DFT results

Formula & Symmetry & Case & Theory & Remark & Result & measured \\
\hline
Mo$_{2}$TaTe$_{8}$V & P3m1, No. 156 & - & LDA & - & magnetization M 0.1 μB/atom & - \\
C6H14N4O4S2 & P-1 & at 1 GPa & PBE0-1/3 & - & theoretical bandgap energy 5.1 eV & - \\
tetragonal Mo$_{2}$N & - & [110] axis strained uniaxially by +0.8% & r2SCAN & - & a-axis lattice constant 4.274 angstrom; lattice parameter c 7.911 angstrom; density 9.465 g/cm^3; average distance from each atom to its closest neighbor 2.089 angstrom; shortest center-to-vertex distance in the N coordination polyhedron 2.089 angstrom; distance from nitrogen to the furthest atom in its first coordination sphere 2.140 angstrom & unstrained Mo2N (tetragonal, I41/amd): a = 4.21, c = 8.06 Å; unstrained Mo2N (β, tetragonal, I41/amd): density = 9.3 g/cm³ \\
AgAl$_{6}$CoRu$_{2}$ & Amm2, No. 38 & at 20 GPa & HSE06 & - & electronic density of states near the Fermi level (within about 0.2 eV) 0.253 states/eV per atom & - \\
Au$_{3}$FeTi$_{4}$ & P4/mmm, No. 123 & under biaxial strain of +0.75% in the (110) plane & r2SCAN & - & electronic density of states near the Fermi level (within about 0.2 eV) 1.053 states/eV per atom; strain energy per atom 0.835 meV atom⁻¹; direction-averaged in-plane stress σ$_{ip}$ (positive for tension) 1.382 GPa & - \\
AgAuPbO2 & C2/c & - & r2SCAN & - & polycrystalline transverse sound velocity 1.235 km/s; θ$_{D}$ from elastic constants 158.4 K & - \\
AsRh$_{4}$Sb$_{3}$Ti$_{4}$ & P$\bar{4}$3m, No. 215 & - & PBEsol & - & photon energy at which the absorption coefficient reaches 10 μm⁻¹ 1.756 eV; power reflection coefficient at 589 nm 62.04 %; refractive index at 589 nm 6.186; k (589 nm) 3.680; refractive index at 193 nm 1.437; k (193 nm) 2.085 & - \\
Br$_{4}$PbTl$_{2}$ & C2/m, No. 12 & - & DD-r2SCANH & - & theoretical direct band gap 3.655 eV & - \\
2H-barium nickelate & P6₃/mmc & biaxially strained by +2% in the (112̄0) plane & vdW-DF3-opt2 & - & strain energy per atom 6.573 meV atom⁻¹; direction-averaged in-plane stress σ$_{ip}$ (positive for tension) 4.021 GPa & - \\
CdCu$_{2}$Se$_{2}$SiTe$_{2}$ & Fmm2, No. 42 & - & r2SCAN & - & isotropic shear modulus μ (Hill approximation) 24.38 GPa; E$_{VRH}$ 64.30 GPa; Poisson's ratio from the Hill-averaged bulk and shear moduli 0.319; polycrystalline longitudinal sound velocity 4.039 km/s; polycrystalline transverse sound velocity 2.083 km/s & - \\
HRhS$_{2}$ & Pmn2$_{1}$, No. 31 & - & TASK & - & median optical transition energy 2.397 eV & - \\
Ga$_{2}$Mg$_{3}$O$_{6}$ & R3m, No. 160 & - & SevenNet-l3i5 (machine-learned potential) & - & formation energy from the elements -2.3 eV atom⁻¹ & - \\
Ni2S & Cmcm & - & HSE06 & - & electronic density of states near the Fermi level (within about 0.2 eV) 0.490 states/eV per atom & - \\
Co3PtCu2 & Amm2 & on the lattice of Co3NiCu2 & r2SCAN & - & electronic density of states near the Fermi level (within about 0.2 eV) 0.692 states/eV per atom; spin polarization near the Fermi level -66.68 %; maximum site-projected spin moment 1.980 μ_B & - \\
CdMnS$_{2}$ & Cm, No. 8 & (100)-plane biaxial strain: +1%, cell clamped out of plane & SCAN & doubtful & direction-averaged hole mass m$_{h}$ (harmonic mean) 0.660 mₑ & - \\
C$_{22}$H$_{14}$N$_{2}$O$_{2}$S & C2/c, No. 15 & - & r2SCAN+D3(BJ) & doubtful & direction-averaged hole mass m$_{h}$ (harmonic mean) 7.445 mₑ & - \\
SSeSn$_{2}$Te$_{2}$ & C2, No. 5 & 50% unlike-species pairs, C2 ordering & PBEsol & - & V/N 30 Å3/atom & - \\
GeInSc$_{2}$Sr & I4mm, No. 107 & - & PET-OMAD-S (machine-learned potential) & - & V/N 26 Å3/atom & - \\
Mn2CoS2O4 & Cm & +1.6% uniaxial strain along [010] & MS-B86bl & - & theoretical bandgap energy 0.0 eV & - \\
WAs & Pnma & - & r2SCAN & - & B$_{0}$ 192 GPa & - \\
FeO$_{4}$Sb & I4$_{1}$md, No. 109 & - & AM05+U & - & maximum site-projected spin moment 4.249 μ_B & - \\
Lu$_{2}$Si$_{2}$Zn & Immm, No. 71 & - & PET-OMat-S (machine-learned potential) & - & V/N 19 Å3/atom & - \\
Ga$_{2}$PSb & P3m1, No. 156 & 38% unlike-species pairs, P3m1 ordering & r2SCAN+D3(BJ) & doubtful: it includes the strain energy of another functional's geometry & configurational energy relative to the ordered P3m1 structure containing 25% unlike pairs 1.733 meV atom⁻¹ & - \\
GaNaSSe & P3m1, No. 156 & - & rev-vdW-DF2 & without LO-TO splitting & maximum zone-center phonon frequency (no LO-TO splitting) 278 cm^-1 & - \\